Computed values

With r²SCAN+U, we obtain for Mn₃MgCuO₈ in C2/m a formation enthalpy of -1.84 eV per atom. Calculations on Ir₂CeGe₂ in P4/nmm with r²SCAN (remark: metallic, and in good metals electrons carry most of the heat) yield a K/μ of 2.58, a longitudinal sound velocity of 4.44 km/s, a shear sound velocity of 2.24 km/s, an average sound velocity of 2.52 km/s, a Debye temp. of 285 K and a κL,min of 0.72 W/(m K). With HSE06, we obtain for Pb4SnPoS4 in R3m a calculated direct band gap of 0.54 eV and a calculated band-gap energy (incl. SOC) of 0.00 eV. Calculations on Mn₆WTi₅ in Cmmm with r²SCAN (remark: metallic, and in good metals electrons carry most of the heat) yield a K/μ of 2.61, a longitudinal sound velocity of 5.51 km/s, a shear sound velocity of 2.77 km/s, an average sound velocity of 3.11 km/s, a Debye temp. of 391 K and a κL,min of 1.1 W/(m K). With HSE06, we obtain for SrZnNiF6 in P-31c a calculated bandgap energy of 6.34 eV. With r²SCAN+U, we obtain for CoLa₈BaSi₆O₂₆ in P1 a net magnetic moment μ of 0.07 μB/atom. With r²SCAN, we obtain for Ga₉Rh₂ in Pc a ρλ along the worst axis of 40.1 ×10⁻¹⁶ Ω m². Calculations on Pd₃TaTi₂ in Cmmm with r²SCAN yield an average Bader volume of Ti of 10.6 Å3, an average Bader volume of Ta of 15.7 Å3 and an average Bader volume of Pd of 18.9 Å3.